formula	case	method	remark	Y 3d5/2 binding energy shift relative to the substrate peak [eV]
hydroxylated cubic bixbyite Y₂O₃(111) (3.1 bridging OH/nm²)	surface Y atom (bonded to 5 O, and to O of the adsorbate; 1.5 Å below the adsorbate-free surface's top heavy atom) beside reacted EtOH (split into C2H5O (on Y) and H (on O)), adsorbed at an areal density of 0.52/nm²	PBEsol ΔSCF on r2SCAN+rVV10 geometries	its lab check passed, but had no case like this; other products may be lower; less sure for a transition metal in a compound	0.13